formula	case	theory	remark	result
one additional H atom incorporated in an amorphous TaC matrix	mean over cells, without zero-point energy	r2SCAN meta-GGA	not checked against measurements; the glass itself settled at a site, which makes this unsure; a learned potential made the glass	solution energy per atom at the energetically most favourable site, relative to H2(g) -0.43 eV
one additional Ar atom incorporated in an amorphous W2N matrix	in one cell, at the most stable site, with nearby atoms N 2.49, W 2.51, N 2.59, N 2.75, N 2.85, N 2.87, W 2.94, W 3.10, W 3.12, W 3.14 Å away, without zero-point energy	RPBE on rescaled r2SCAN geometries	not checked against measurements; a cell of the glass isn't fully settled; a most stable site has a host atom moved to another place, and a lower one may have been missed; a learned potential made the glass	solution energy at the most stable site per atom, relative to Ar gas 4.52 eV
one additional H atom incorporated in an amorphous Cu60Zr40 matrix	in one cell, at the most stable site, with nearby atoms Zr 2.03, Zr 2.05, Zr 2.10, Zr 2.10 Å away, without zero-point energy	RPBE on rescaled r2SCAN geometries	the same calculation in r2SCAN missed its lab check on diffusion barriers; a learned potential made the glass	solution energy per atom at the energetically most favourable site, relative to H2(g) -0.65 eV
an extra Br atom in amorphous Ta36Si14N50	in one cell, at the most stable site, with nearby atoms Ta 2.74, N 2.83, Si 2.86, Ta 2.88, N 2.94, Ta 2.95, N 3.00, Ta 3.06, Ta 3.14, Ta 3.46 Å away, without zero-point energy	r2SCAN meta-GGA	not checked against measurements; a most stable site has a host atom moved to another place, and a lower one may have been missed; a learned potential made the glass	solution energy per atom at the energetically most favourable site, relative to Br2(g) -0.11 eV
one additional N atom incorporated in an amorphous Ru72B28 matrix	mean over cells, without zero-point energy	r2SCAN meta-GGA	not checked against measurements; a most stable site has a host atom moved to another place, and a lower one may have been missed; a learned potential made the glass	solution energy per atom at the energetically most favourable site, relative to N2(g) 0.27 eV
one additional B atom incorporated in an amorphous WSi2 matrix	in one cell, at the most stable site, with nearby atoms Si 1.97, Si 2.04, Si 2.10, W 2.24, W 2.25, W 2.32 Å away, without zero-point energy	r2SCAN meta-GGA	not checked against measurements; a site's energy may be too low, if the glass itself settled; a learned potential made the glass	per-atom solution energy at the ground-state site, relative to α-rhombohedral boron -0.34 eV
one additional S atom incorporated in an amorphous Ta36Si14N50 matrix	mean over cells, without zero-point energy	r2SCAN meta-GGA	not checked against measurements; a most stable site has a host atom moved to another place, and a lower one may have been missed; a cell of the glass isn't fully settled; a learned potential made the glass	energy change per atom on dissolving from triplet S2 gas into the most stable site -1.82 eV
one additional C atom incorporated in an amorphous Ir45Ta55 matrix	mean over cells, without zero-point energy	PBEsol on rescaled r2SCAN geometries	not checked against measurements; a learned potential made the glass	E_s at the most stable site per atom (diamond reference) -1.42 eV